bare Mo(110) versus methylated amorphous SiO2 (a model of SiOCH), with 2.8 Si-CH3 and 1.4 OH per nm², initial uptake of MoOF4 with no inhibitor, precursor at 10 Pa by transition-state theory on optB88-vdW//r²SCAN+rVV10 (no better than guessing on published processes) (remark: r2SCAN+rVV10 missed its lab check on sticking probabilities; first steps on ideal surfaces, not a film's selectivity; one patch of a glass that a learned potential made; the slab may have a lower form; this approach missed its lab check on selectivity; uptake on Mo(110) may be too high) → log10(R_Mo(110)/R_SiOCH) for uptake at 250 °C 4.1, log10(R_Mo(110)/R_SiOCH) for uptake at 400 °C 4.2, log10(R_Mo(110)/R_SiOCH) for uptake at 550 °C 4.2